Computed values

When aqueous-phase [Ru(CH<sub>3</sub>N<sub>5</sub>)(OH)<sub>2</sub>(H<sub>2</sub>O)<sub>3</sub>]+ (octahedral, doublet, ligand bound by 1 ring N, protonated at ring N; ligand, in any protonation state: 5-aminotetrazolate) is calculated with B3LYP-D4/C-PCM with no outer waters, the Ru-N(ring) coordination bond length is 2.039 angstrom, the shortest distance from Ru to a coordinated hydroxide oxygen is 1.942 angstrom, the longest Ru–OH bond is 1.960 angstrom, the shortest bond distance between ruthenium and an aqua ligand is 2.149 angstrom and the maximum Ru–O distance to coordinated water is 2.157 angstrom.